Formula & System & Theory & Remark & Result \\
\hline
subsurface interstitial F under the stepped Rh(211) surface & 1.4 F atoms/nm², most stable site up to 2.15 Å deep & RPBE on rescaled rev-vdW-DF2 geometries & the same calculation in rev-vdW-DF2 missed its lab check on pure metals; a host atom moved far off its site & ΔE_abs = E(host + F) + ½ E(H2, gas) − E(host) − E(HF, gas) 3.97 eV; energy relative to the F adatom 4.26 eV \\
subsurface S interstitial in Ru(10-10) & 1.4 sulfur atoms per nm², in the most stable of the sites lying 2.15 to 4.3 Å under the surface & BEEF-vdW on rescaled rev-vdW-DF2 geometries & the same calculation in rev-vdW-DF2 missed its lab check on pure metals; metastable, as a structure with a displaced host atom lies lower & ΔE_abs of S vs. gas-phase H2S − H2 (negative = exothermic) 3.61 eV; energy relative to the S adatom 6.17 eV \\